crystal & symmetry & case & theory & E_vac − EF [eV] \\
\hline
NiHf2(312) & I4/mcm & spin polarisation off & r2SCAN meta-GGA & 3.92 \\
InLa2(10-12) & P63/mmc & - & DFT (PBEsol) & 3.26 \\
Y3As2Se(105) & Immm & - & r2SCAN meta-GGA & 3.00 \\
Al9Fe2(102) & P21/c & - & r2SCAN meta-GGA & 4.28 \\